First-principles data

DFT-HSE06 gives a F-for-O substitution complexed with a Ca-for-Y substitution in cubic O₃Y₂ (charge +1, spin 1/2, on the Y site with 6 O at a mean 2.28 Å, about C1 symmetry, nucleus: O with 4 Y at 2.24 to 2.34 Å, 2.84 Å from the atom with the most spin) (remark: the sign means little, as η is near 1) a CQ(¹⁷O) of -1.05 MHz and an asymmetry of the EFG tensor of 0.98.
r2SCAN on HSE06 geometries gives a W-for-Hf substitution complexed with a Si-for-Hf substitution in monoclinic HfO₂ in #14 (charge -1, spin 1/2, about C1 symmetry, nucleus: O with 1 Si at 1.70 Å and 2 Hf at 2.13 Å, 5.72 Å from the atom with the most spin) (remark: may be spin-contaminated) a CQ(¹⁷O) of 2.41 MHz and an atomic spin population (Voronoi partitioning) of -0.044 electrons.